First-principles data

Within r2SCAN+rVV10, Ni3TeSe [R3, No. 146] (remark: with most of the surface rearranged) is found to have a Wulff-shape surface energy Σγ_hkl A_hkl/ΣA_hkl of 0.757 J/m^2, a fraction of the Wulff shape covered by the predominant {hkl} family of 65 %, a flatness of the Wulff construction of 1.53, an elongation of the equilibrium crystal habit of 1, a Wulff shape sphericity Ψ of 0.89 and an energy of formation of a 5 nm nanocrystal of -0.127 eV atom⁻¹. Ta5Re3 [P4/mmm, No. 123] was studied in r2SCAN+rVV10, where its Wulff-shape surface energy Σγ_hkl A_hkl/ΣA_hkl equals 3.72 J/m^2, its flatness of the Wulff construction equals 1.02, its elongation of the equilibrium crystal habit equals 1, its Wulff shape sphericity Ψ equals 0.96 and its energy of formation of a 5 nm nanocrystal equals 0.038 eV atom⁻¹. Within r2SCAN, Fe3Ir13 [Im-3m] is found to have a Wulff-shape surface energy Σγ_hkl A_hkl/ΣA_hkl of 2.56 J/m^2, a flatness of the Wulff construction of 1, an elongation of the equilibrium crystal habit of 1, a Wulff shape sphericity Ψ of 0.93 and an energy of formation of a 5 nm nanocrystal of 0.215 eV atom⁻¹. Fe5Ni3 [P4/mmm, No. 123] was studied in r2SCAN, where its Wulff-shape surface energy Σγ_hkl A_hkl/ΣA_hkl equals 2.449 J/m^2, its fraction of the Wulff shape covered by the predominant {hkl} family equals 42 %, its flatness of the Wulff construction equals 1, its elongation of the equilibrium crystal habit equals 1, its Wulff shape sphericity Ψ equals 0.95 and its energy of formation of a 5 nm nanocrystal equals 0.155 eV atom⁻¹. Within r2SCAN, Mn2Co3Si [P63/mmc, No. 194] is found to have a Wulff-shape surface energy Σγ_hkl A_hkl/ΣA_hkl of 2.18 J/m^2, a flatness of the Wulff construction of 1.01, an elongation of the equilibrium crystal habit of 1, a Wulff shape sphericity Ψ of 0.98 and an energy of formation of a 5 nm nanocrystal of -0.068 eV atom⁻¹. Within PBEsol, CdP4 [P21/c, No. 14] is found to have a Wulff-shape surface energy Σγ_hkl A_hkl/ΣA_hkl of 0.60 J/m^2, a fraction of the Wulff shape covered by the predominant {hkl} family of 25 %, a flatness of the Wulff construction of 1.42, an elongation of the equilibrium crystal habit of 1.03, a Wulff shape sphericity Ψ of 0.93 and an energy of formation of a 5 nm nanocrystal of 0.014 eV atom⁻¹. Hf2Zr3N4 [C2/m, No. 12] was studied in r2SCAN+rVV10, where its Wulff-shape surface energy Σγ_hkl A_hkl/ΣA_hkl equals 1.93 J/m^2, its fraction of the Wulff shape covered by the predominant {hkl} family equals 58 %, its flatness of the Wulff construction equals 1.02, its elongation of the equilibrium crystal habit equals 1.01, its Wulff shape sphericity Ψ equals 0.84 and its energy of formation of a 5 nm nanocrystal equals -1.581 eV atom⁻¹. Ga2SbAs [I-42d, No. 122] was studied in r2SCAN+rVV10, where its Wulff-shape surface energy Σγ_hkl A_hkl/ΣA_hkl equals 0.774 J/m^2, its fraction of the Wulff shape covered by the predominant {hkl} family equals 53 %, its flatness of the Wulff construction equals 1, its elongation of the equilibrium crystal habit equals 1.03, its Wulff shape sphericity Ψ equals 0.94 and its energy of formation of a 5 nm nanocrystal equals -0.151 eV atom⁻¹. Within r2SCAN+rVV10, KZnSb [P4/nmm, No. 129] is found to have a Wulff-shape surface energy Σγ_hkl A_hkl/ΣA_hkl of 0.34 J/m^2, a fraction of the Wulff shape covered by the predominant {hkl} family of 45 %, a flatness of the Wulff construction of 1.902, an elongation of the equilibrium crystal habit of 1, a Wulff shape sphericity Ψ of 0.85 and an energy of formation of a 5 nm nanocrystal of -0.376 eV atom⁻¹. Pt3Ge [I4/mcm, No. 140] was studied in PBEsol, where its Wulff-shape surface energy Σγ_hkl A_hkl/ΣA_hkl equals 1.59 J/m^2, its flatness of the Wulff construction equals 1, its elongation of the equilibrium crystal habit equals 1.07, its Wulff shape sphericity Ψ equals 0.94 and its energy of formation of a 5 nm nanocrystal equals -0.150 eV atom⁻¹. Within r2SCAN+rVV10, Hg4Te3S [P-4m2, No. 115] (face: (1 1 4)) is found to have a Wulff-shape surface energy Σγ_hkl A_hkl/ΣA_hkl of 0.23 J/m^2, a fraction of the Wulff shape covered by the predominant {hkl} family of 48 %, a flatness of the Wulff construction of 1, an elongation of the equilibrium crystal habit of 1.09, a Wulff shape sphericity Ψ of 0.90 and an energy of formation of a 5 nm nanocrystal of -0.091 eV atom⁻¹. Sc4AsTe3 [P63/mmc, No. 194] was studied in r2SCAN+rVV10, where its Wulff-shape surface energy Σγ_hkl A_hkl/ΣA_hkl equals 0.96 J/m^2, its fraction of the Wulff shape covered by the predominant {hkl} family equals 46 %, its flatness of the Wulff construction equals 1, its elongation of the equilibrium crystal habit equals 1.21, its Wulff shape sphericity Ψ equals 0.93 and its energy of formation of a 5 nm nanocrystal equals -1.278 eV atom⁻¹. Within PBEsol, Ti8Nb2CrSb5 [I422, No. 97] (face: (0 0 1)) is found to have a Wulff-shape surface energy Σγ_hkl A_hkl/ΣA_hkl of 1.70 J/m^2, a fraction of the Wulff shape covered by the predominant {hkl} family of 30 %, a flatness of the Wulff construction of 1.01, an elongation of the equilibrium crystal habit of 1, a Wulff shape sphericity Ψ of 0.98 and an energy of formation of a 5 nm nanocrystal of -0.219 eV atom⁻¹. Ca2Ir2Ga [C2/c, No. 15] was studied in r2SCAN+rVV10, where its Wulff-shape surface energy Σγ_hkl A_hkl/ΣA_hkl equals 1.34 J/m^2, its fraction of the Wulff shape covered by the predominant {hkl} family equals 35 %, its flatness of the Wulff construction equals 1.04, its elongation of the equilibrium crystal habit equals 1.08, its Wulff shape sphericity Ψ equals 0.94 and its energy of formation of a 5 nm nanocrystal equals -0.376 eV atom⁻¹. Within r2SCAN, FeCuSn [P4/nmm, No. 129] is found to have a Wulff-shape surface energy Σγ_hkl A_hkl/ΣA_hkl of 1.04 J/m^2, a fraction of the Wulff shape covered by the predominant {hkl} family of 35 %, a flatness of the Wulff construction of 1.467, an elongation of the equilibrium crystal habit of 1, a Wulff shape sphericity Ψ of 0.90 and an energy of formation of a 5 nm nanocrystal of 0.236 eV atom⁻¹. ScB4 [P4/mbm, No. 127] was studied in r2SCAN+rVV10, where its Wulff-shape surface energy Σγ_hkl A_hkl/ΣA_hkl equals 1.98 J/m^2, its fraction of the Wulff shape covered by the predominant {hkl} family equals 61 %, its flatness of the Wulff construction equals 1.07, its elongation of the equilibrium crystal habit equals 1, its Wulff shape sphericity Ψ equals 0.92 and its energy of formation of a 5 nm nanocrystal equals -0.382 eV atom⁻¹.